substrate-free HfO2 film 6 cation layers thick, cut parallel to the (-111) plane of the monoclinic P21/c crystal, bare, doped with 1 Ce for Hf per 44 Å² cell, dopants in the outermost cation layer by one-shot HSE06 on r²SCAN+rVV10 orbitals and geometries (remark: the same calculation in r2SCAN+rVV10 missed its lab check) → segregation energy from the film's middle (negative if favorable) -1.153 eV per Ce